First-principles data

r²SCAN run on interstitial H in amorphous InGaZnO4 of low density (4.75 g/cm³), charge +1, as a hydroxyl whose O is bonded to Ga at 2.04 Å, In at 2.26 Å, In at 2.42 Å, with the next O 2.03 Å from H (remark: a learned potential made the glass; this method's wavenumbers just missed their lab check) finished: harmonic vibrational frequency of the O-H stretch = 3552 cm⁻¹, O–H bond distance = 0.976 Å, net Bader charge of H = 0.61 e
r²SCAN run on interstitial hydrogen in amorphous indium zinc oxide (In:Zn = 1:1), charge -1, H bonded to an O whose neighbours are Zn at 2.11 Å, In at 2.19 Å, In at 2.40 Å, next O at 1.8 Å from the H (remark: a learned potential made the glass; this method's wavenumbers just missed their lab check) finished: harmonic vibrational frequency of the O-H stretch = 3551 cm⁻¹, O–H bond distance = 0.972 Å, net Bader charge of H = 0.57 e
r²SCAN run on interstitial H in amorphous In-Zn oxide (In:Zn = 1:5), charge -1, as a hydroxyl whose O is bonded to Zn at 1.99 Å, Zn at 2.03 Å, In at 2.57 Å, with the next O 1.66 Å from H (remark: a learned potential made the glass; this method's wavenumbers just missed their lab check) finished: harmonic vibrational frequency of the O-H stretch = 3121 cm⁻¹, O–H bond distance = 0.994 Å, net Bader charge of H = 0.60 e
r²SCAN run on interstitial H in amorphous In-Ga oxide (In:Ga = 2:1), charge -1, as a hydroxyl whose O is bonded to Ga at 2.03 Å, Ga at 2.12 Å, In at 2.24 Å, with the next O 1.7 Å from H (remark: a learned potential made the glass; this method's wavenumbers just missed their lab check) finished: harmonic vibrational frequency of the O-H stretch = 3363 cm⁻¹, O–H bond distance = 0.981 Å, net Bader charge of H = 0.61 e